When monoclinic Fe3Rh2Ir4 [C2/m, #12] is calculated with r2SCAN, the Fe 3d PDOS per atom integrated over occupied states is 6.5, the E_F-referenced center of mass of the occupied Fe 3d partial DOS is -3.45 eV, the Rh 4d PDOS per atom integrated over occupied states is 8.2, the E_F-referenced center of mass of the occupied Rh 4d partial DOS is -3.26 eV, the Ir 5d PDOS per atom integrated over occupied states is 8.0 and the E_F-referenced center of mass of the occupied Ir 5d partial DOS is -3.53 eV.
We ran r2SCAN on TiCuSn2 [P4/nmm] and found that its L* value is 80, its a* (CIELAB colour) is 1, its CIELAB b* (+ yellow, − blue) is 2 and its CIELAB chroma is 2.